Ir8Fe3, (100)-oriented slab, roughly 8 Å in thickness, a {510} face of the cubic parent, outermost iridium substituted with cobalt / DFT (PBEsol) / net magnetization 0.85 μB/atom
trigonal SnTe2 [P-3m1] / MS-PBEl (remark: doubtful: it includes the strain energy of another functional's geometry) / formation energy -0.11 eV per atom
trigonal VCsS2O8 [P-3], neutral lithium in an interstitial position, 36 atoms per supercell / PBE0-1/3 (remark: doubtful) / theoretical largest eigenvalue gap in the neighborhood of the Fermi level 3.076 eV
cubic ZnRhSb [F-43m], (110)-oriented surface, 17.1 Å thin film / DFT-LDA / E_vac − E_F 4.85 eV
orthorhombic SnCa3F2 [Cmcm] / DFT (r2SCAN) / lattice parameter along the a axis 8.976 Å / cell parameter along the b axis 11.61 Å / unit-cell edge length c 5.263 Å
monoclinic CaRb2Br4 [C2/m] / r2SCAN+rVV10+SOC / CBM effective mass 0.38 m_e
monoclinic Ni2CoNaO6 [C2/m], (100)-oriented surface, 9.3 Å thin film / HSE12s / theoretical smallest valence-to-conduction band gap at the same k-point 1.883 eV
Pt5Cu7 [P3m1], Ga substituting for Pt (site 2 of 5), 6.67% Ga / r2SCAN+SOC / DOS near E_F (about ±0.4 eV) 0.456 states/eV per atom
monoclinic HfSbTe4 [C2/m], two-dimensional (2D) nanosheet, layer count 1 / DFT-LDA / theoretical bandgap 0.00 eV
GaAl4NAs4 [Cm], Si substituting for As (site 1 of 4), 1 in 20 / DFT (PBEsol) / substitutional energy 1.74 eV
hexagonal GaTe [P63/mmc], gold replacing tellurium, 1 in every 16 substituted / r2SCAN+rVV10 (remark: doubtful: it includes the strain energy of another functional's geometry) / substitutional energy 1.90 eV
Mo2S2SeTe, arsenic replacing sulfur (site 2 of 2) in a sheet, with 25% arsenic / DFT-LDA (remark: doubtful) / E_vac − E_F 5.23 eV
tetragonal AlScGe [P4/nmm] / hybrid DFT (HSE06) / DOS near E_F (about ±0.2 eV) 0.418 states/eV per atom
α-WB, (100)-oriented surface, 7.8 Å thin film / optB88-vdW / E_vac − E_F 4.92 eV
monoclinic Cr2MnAg2S6 [C2/m], (010)-oriented surface, 10.2 Å thin film / WC / net magnetization 0.82 μB/atom
rhombohedral ZnNiBe6 [R-3m], (11-20)-oriented surface, 7.3 Å thin film / r2SCAN+rVV10 / E_vac − E_F 5.06 eV
cubic SiC2N4 [Pn-3m] / DD-r2SCANH / theoretical largest eigenvalue gap in the neighborhood of the Fermi level 7.481 eV / theoretical energy gap between occupied and unoccupied states 7.481 eV
monoclinic Ti2AlKO6 [C2/c], (010)-oriented surface, 11.4 Å thin film / DFT (PBEsol) / IP 5.59 eV
wolframite WNiO4, lead replacing nickel, 1 in every 4 substituted / hybrid DFT (HSE06) (remark: not the ground state) / theoretical largest eigenvalue gap in the neighborhood of the Fermi level 2.720 eV / theoretical energy gap between occupied and unoccupied states 2.720 eV / total magnetic moment per cell 6 μ_B / maximum spin magnetic moment on a single atom 1.779 μ_B; vs experiment: undoped WNiO4 (wolframite, P2/c): band gap 2.97 eV
triclinic SbAlTe3 [P-1] / DFT (r2SCAN) / lattice parameter along the a axis 4.081 Å / cell parameter along the b axis 8.264 Å / unit-cell edge length c 11.02 Å / calculated density 4.760 g/cm^3 / average distance from each atom to its closest neighbor 2.731 Å / shortest interatomic contact 2.544 Å
MgMnSe2O8 [I-4m2], neutral O vacancy (site 2 of 2), 36-atom cell / hybrid DFT (HSE06) / theoretical largest eigenvalue gap in the neighborhood of the Fermi level 3.503 eV / theoretical energy gap between occupied and unoccupied states 3.503 eV / total magnetic moment per cell 15 μ_B / maximum spin magnetic moment on a single atom 4.623 μ_B
trigonal V8Ta3Ti [P3m1], neutral tantalum vacancy (next to 4 Ta and 12 V), vs. pure elements, 36 atoms/cell / r2SCAN+rVV10 / formation energy E_f 6.21 eV
orthorhombic Pt2FeZr5 [Pbam], (100)-oriented surface, 3.6 Å thin film / hybrid DFT (HSE06) / theoretical bandgap 0.00 eV
ThNiAl [P-62m], (10-10) surface, 12.0 Å film / DFT (PBEsol) / theoretical bandgap 0.00 eV
TiTaMo4 [Cmmm], (010) surface, 9.5 Å film / hybrid DFT (HSE06) (remark: doubtful: it includes the strain energy of another functional's geometry) / surface energy γ 4.42 J/m^2
SrNbIr [P4/nmm], (100) surface, 11.3 Å film / DFT (r2SCAN) / average distance from each atom to its closest neighbor 2.796 Å / slab thickness d between the centres of the outermost atoms 9.545 Å / shortest interatomic contact 2.409 Å
KHg4Bi2As [P4/mmm] / WC / atomic volume 29.3 A^3/atom
Ca2RhNi3Sb4 [P-4m2], neutral Sb vacancy (site 3 of 3), 30-atom cell, from the pure elements / MS-PBEl (remark: doubtful: it includes the strain energy of another functional's geometry) / formation energy E_f 3.21 eV
orthorhombic AuCuCa2 [Cmmm] / DFT (r2SCAN) / Debye temperature derived from elastic moduli 218.7 K
tetragonal CuScY [I4mm] / r2SCAN+D3(BJ)-ATM / atomic volume 22.2 A^3/atom
Ru2CoCuAl4 [P4mm] / DFT (PBEsol) / formation energy -0.54 eV per atom
cubic FeMgCs2C6N6 [Fm-3m], neutral carbon vacancy, 32 atoms per supercell / DFT (PBEsol) / average outward displacement of the defect's nearest neighbors -1.022 Å / maximum host-atom displacement 1.022 Å